RPBE//r²SCAN+rVV10 run on α-quartz SiO2(0001) with 9.7 F per nm², etch step (*O)2SiF2 + H(g) → (*O)SiHF2 + *O• (H• breaking the Si-O back bond, from the Si side), 1.44 nm² cell (remark: r2SCAN+rVV10 missed its lab check on barriers; a lower path may exist; semilocal DFT tends to lower or remove radicals' barriers) finished: forward barrier from the adsorbed state = 1.90 eV, transition-state energy minus the sum of the isolated reactant energies = 1.95 eV, energy barrier for the reverse reaction = 0.23 eV, E_a,overall (largest value of later-state energy minus earlier-state energy) = 1.95 eV
hybrid DFT (HSE06) run on cubic lanthanum oxide, C replacing La (C_La), 24d site, 6-fold O coordination, mean distance 2.45 Å finished: distance between C and its nearest neighbor O in the +1 charge state = 1.28 Å, displacement of C from the lattice site in charge state +1 = 1.60 Å, distance between C and its nearest neighbor O in the -1 charge state = 1.30 Å, displacement of C from the lattice site in charge state -1 = 1.91 Å
r²SCAN+rVV10 run on clean wurtzite ZnO(101̄0) surface, etch step SF4(g) → F (on 2 Zn) + SF3 (on 1 O) (SF4 breaking its S-F bond), 1.34 nm² surface cell (remark: the saddle covers only a later part of the step; so low a frequency is only rough) finished: TS imaginary frequency (lower bound) = 76 1/cm
HSE06 on r²SCAN geometries run on amorphous Ga-Zn mixed oxide with a molar Ga-to-Zn ratio of 1:2, Zn atom (bonded to 4 O; 3.11 Å from the defect) at an O vacancy (charge +2; the missing O was bonded to 1 Ga and 3 Zn; nearest metals Ga at 1.8 Å, Zn at 2.2 Å, Zn at 2.3 Å, Zn at 2.3 Å and Zn at 3.1 Å) (remark: such values missed their lab check; a learned potential made the glass) finished: ⁶⁷Zn quadrupole coupling C_Q (eQV_zz/h) = 17.7 MHz
PBEsol on HSE06 geometries run on monoclinic zirconia (space group No. 14), complex of Si replacing Zr and Ca replacing Zr (Si_Zr–Ca_Zr), charge -1, spin 1/2, about C1 symmetry, nucleus: Zr with 7 O at 2.03 to 2.24 Å, 2.22 Å from the atom with the most spin (remark: this charge is never the stable one; the isotropic part lacks core polarization) finished: ⁹¹Zr anisotropic hyperfine coupling constant b (A∥ = a + 2b) = 0.30 MHz
RPBE run on oxygen vacancy near the Al₂O₃/Al₀.₂₅Ga₀.₇₅N(0001) interface, 4.8 Å into the amorphous Al2O3 from interface 1, the Ga face, (0001), of Al0.25Ga0.75N against Al2O3, total charge 0, reaction: the O vacancy + H2 → 2 H on its cations (remark: one path at one site in one model; the products have a lower arrangement; not checked against measurements) finished: barrier height for the reverse reaction = 1.86 eV, reaction energy = -1.08 eV
transition-state theory on rev-vdW-DF2//r²SCAN+rVV10 run on hydroxylated α-Al2O3(0001), with 15.3 bridging OH per nm², reaction O-H* + Mg(EtCp)2 → O-Mg(EtCp)* + EtCpH (first ligand exchange), 1.37 nm² cell (remark: r2SCAN+rVV10 missed its lab check on barriers) finished: base-10 logarithm of the forward reaction rate constant (s⁻¹) from the adsorbed complex at 100 °C = 2.8, base-10 logarithm of the forward reaction rate constant (s⁻¹) from the adsorbed complex at 200 °C = 5.0, base-10 logarithm of the forward reaction rate constant (s⁻¹) from the adsorbed complex at 300 °C = 6.4, base-10 logarithm of the forward reaction rate constant (s⁻¹) from the adsorbed complex at 400 °C = 7.4
r²SCAN + T-matrix and Boltzmann transport run on indium arsenide, Gd replacing In (Gd_In), charge-neutral (remark: this method missed its lab check; the host's gap nearly or wholly closes in this functional) finished: threshold defect concentration (10% decrease in lattice thermal conductivity κ_lat, 300 K) = 4.7e+18 cm^-3, threshold defect concentration (50% decrease in lattice thermal conductivity κ_lat, 300 K) = 1.1e+20 cm^-3
r²SCAN+rVV10 run on amorphous InGaZnO₄ surface carrying 6.9 × 10¹⁴ OH/cm², band of the bend of OH bonded to Ga (the higher in wavenumber of 2 such; one mode per cell) at the reacting site before the step O-HfCl3* + H2O → O-HfCl2(OH)* + HCl (earlier: HfCl4 binds at O-H and loses Cl as HCl), cell area 1.2 nm² (remark: not checked against measurements; one small patch, and a learned potential made the glass; other bonds also changed, which the equation doesn't show) finished: out-of-plane IR intensity per cell = 26 km/mol
DFT (r2SCAN) run on interstitial Mn in a-SiCN:H with 39 at.% H, in charge state 0, mean value across supercells (remark: the glass is a bond-switching model) finished: Bader charge of Mn in the initial state of the migration = 1.14 e, net spin moment at the start of migration = 5 μB, shortest interatomic distance to Mn in the initial state of migration = 1.87 Å, E_strain(IS) of the amorphous host, migration = 4.31 eV
RPBE on rescaled PBEsol geometries run on Ni (space group Fm-3m), free-standing 0.73 nm thick (110) film, 6 atomic layers finished: maximum atomic magnetic moment = 0.78 μB, min. on-site moment μ_min (negative if antiparallel to μ_max) = 0.64 μB, summed site magnetic moments Σm_i per 6-atom cell = 4.16 μB
r²SCAN+rVV10 run on clean CoSi₂(111) (Si-Co-Si trilayer at the surface) after uptake of 3.6 O/nm², 1.10 nm² surface cell (remark: a rebuilt layer, which a real surface needn't reach; from a provisional projection) finished: initial mean ICOHP of intact Si–Co backbonds, surface Si later bonded to 1 added O = -2.43 eV, mean ICOHP of the intact Si–Co back bonds after modification, for surface Si bonded to 1 added O = -2.22 eV
PBEsol on rescaled r²SCAN geometries run on vanadium carbide (space group No. 225), fluorine trapped by the vanadium vacancy, F in a V vacancy surrounded by 5 V and 10 C, C host atoms displaced from ideal sites, vacancy creation included, F supplied by HF decomposition to H₂, removed V to pure V (remark: not checked against measurements; run without spin, though r2SCAN would give the crystal moments) finished: dissolution energy neglecting zero-point vibrations = 3.89 eV, impurity solution energy after r2SCAN zero-point correction = 3.83 eV
PBEsol with a finer k-mesh on r²SCAN+rVV10 geometries run on hexagonal wurtzite Al₀.₈₆Sc₀.₁₄N(0001) slab between the N-terminated (111) surfaces of two VN electrodes shorted together, 8-cation-layer film, minority cations ordered in zigzag chains, NaCl-type VN electrodes strained to the film's lattice, monodomain, sharp interfaces (remark: the same calculation in r2SCAN+rVV10 missed its lab check; an electrode reconstructed; includes any change in the interface's bonding) finished: Φ_n(P away from electrode) − Φ_n(P toward electrode) = -0.14 eV
HSE06-D3(BJ)//r²SCAN+rVV10 run on β-ZrF₄(100) decorated with a single ZrF₄ unit, reaction Zr* + 4 F* + 3 HCOOH(g) → ZrF(HCOO)3(g) + 3 HF(g) at the added Zr atom (originally bonded to 6 F), 1.54 nm² surface cell (remark: r2SCAN+rVV10 missed its lab check on which materials etch) finished: overall reaction energy per removed atom = 2.24 eV
RPBE on r²SCAN geometries run on PtAl2 (space group Fm-3m), K on Pt's site, rich limits set by the pure elements or spontaneous vacancies, ignoring other compounds (remark: not checked against measurements) finished: K impurity formation energy in the Pt-rich limit, referenced to bulk K = 5.46 eV, K impurity formation energy in the Al-rich limit, referenced to bulk K = 2.82 eV
PBEsol (partly with r²SCAN force constants) + T-matrix and Boltzmann transport run on magnesium oxide, Na in an interstitial position (Naᵢ), 1×10²⁰ cm⁻³ of defects in the +1 charge state, neglecting phonon-carrier scattering (remark: the same calculation in r2SCAN missed its lab check on dopants that give free carriers; the defect's scattering is probably a little low) finished: average inverse relaxation time for phonon-defect scattering at 2 THz (force-constant change ΔK only) = 1300 ns⁻¹, average inverse relaxation time for phonon-defect scattering at 3 THz (force-constant change ΔK only) = 390 ns⁻¹, average inverse relaxation time for phonon-defect scattering at 4 THz (force-constant change ΔK only) = 450 ns⁻¹, average inverse relaxation time for phonon-defect scattering at 6 THz (force-constant change ΔK only) = 300 ns⁻¹, average inverse relaxation time for phonon-defect scattering at 8 THz (force-constant change ΔK only) = 170 ns⁻¹, average inverse relaxation time for phonon-defect scattering at 12 THz (force-constant change ΔK only) = 300 ns⁻¹
LAK on r²SCAN geometries run on a-InGaZnO (In:Ga:Zn = 1:3:6), Ga atom (bonded to 4 O; 3.11 Å from the defect) at an O vacancy (charge +2; the missing O was bonded to 1 Ga and 3 Zn; nearest metals Zn at 2.2 Å, Ga at 2.3 Å, Zn at 2.5 Å, Zn at 2.6 Å and Ga at 3.1 Å) (remark: such values missed their lab check; a learned potential made the glass; includes a lasting rearrangement of the glass) finished: C_Q(⁷¹Ga) = -18.0 MHz
r²SCAN ΔSCF on HSE06 geometries run on N-incorporated GeO₂ on Ge(001), O atom (bonded to 1 P at 1.64 Å and 1 Ge at 1.75 Å with an angle of 120°; bonded to the added P; 5.2 Å into the amorphous GeO2 from the interface) at a Ge dangling bond (backed by three O) with P in place of the Ge (charge 0; 5.1 Å into the amorphous GeO2 from the interface) in a stack (remark: atoms' shifts narrowly missed their lab check; one small model of the interface) finished: O 1s core-level shift relative to the same atom in the defect-free structure = 0.29 eV
harmonic transition-state theory on rev-vdW-DF2 run on reaction Ir(EtCp)(CO)2* → Ir(cyclo[C(CHCH3)CHCHCHCH])(CO)2* + H* on Ir(111) precovered with 1.9 (EtCp) per nm², surface cell area 1.61 nm² (remark: this method missed its lab check on clean surfaces' barriers; may be too fast, as any rise to the separated fragments isn't counted) finished: log10 of the reactive sticking coefficient at 300 °C, neglecting site blocking by the layer = 0.0
HSE06 on r²SCAN geometries run on amorphous In-Zn mixed oxide with a molar In-to-Zn ratio of 1:2, O atom (bonded to 1 In and 3 Zn; 3.42 Å from the defect) at an O vacancy (charge +2; the missing O was bonded to 2 In and 2 Zn; nearest metals Zn at 2.1 Å, Zn at 2.3 Å, In at 2.4 Å, In at 2.4 Å and Zn at 2.8 Å) (remark: such values missed their lab check; a learned potential made the glass; includes a lasting rearrangement of the glass) finished: ¹⁷O C_Q = -1.90 MHz
r²SCAN+rVV10 run on otherwise adsorbate-free AlN(101̄0) surface, reaction H2(g) + C2H5* → H* + C2H6(g) (exchange with a surface group; the molecule's H atom bonds to the surface group's C atom, and the rest of the molecule stays on the surface) at a surface Al atom, co-adsorbed H on an adjacent N, slab supercell with 1.23 nm² surface area per side (remark: not checked against measurements) finished: ΔE_ads before reaction (negative if bound) = -0.29 eV, overall reaction energy, from separated reactants to separated products = -0.10 eV, reaction energy from separated reactants to adsorbed products, before desorption = -0.59 eV, desorption energy E_des (gaseous product) = 0.49 eV
PBEsol ΔSCF on HSE06 geometries run on epitaxial Al₀.₂₅Ga₀.₇₅N constrained to the in-plane lattice of its GaN(0001) substrate, Ga atom (bonded to 3 N at 1.86 to 1.87 Å; 2.4 Å from the defect's centre; 4.3 Å into the GaN from the interface at the N face (000-1) of GaN) at an N vacancy (charge +3; 3.6 Å into the GaN from the interface at the N face (000-1) of GaN) in a stack (remark: atoms' shifts narrowly missed their lab check; one small model of the interface; the alloy is an ordered stand-in; a final state kept from drawing electrons into an empty level) finished: Ga 2p binding energy shift referenced to the average in the interior of defect-free GaN = 1.67 eV, ΔE_init(Ga 2p) relative to the mean binding energy inside defect-free GaN = 1.89 eV, core-hole relaxation part of the Ga 2p chemical shift with respect to the mean line inside the defect-free GaN = -0.22 eV
RPBE//rev-vdW-DF2 run on SiHCl₃* dissociation to SiHCl₂* + Cl* on the Ru/Si termination of CsCl-type RuSi(110), Si-precovered at 14.4 nm⁻², surface cell area 0.97 nm² (remark: the surface itself rearranges) finished: E_a of the reverse step, with the products adsorbed apart as the reference = 1.46 eV, apparent activation energy relative to the gas-phase reactant = 1.20 eV